{"formula": "monoclinic In3NAsSb", "sg": "Cm, #8", "case": "(010) surface, slab thickness = 8.2 Å", "xc": "r2SCAN+SOC", "remark": "doubtful: it includes the strain energy of another functional's geometry", "surface energy per unit area [J/m2]": 0.4}
{"formula": "tetragonal Cs2TlVSe4", "sg": "I-42m, #121", "case": "(100) surface, slab thickness = 4.2 Å", "xc": "r2SCAN+D3(BJ)", "surface energy per unit area [J/m2]": 0.3}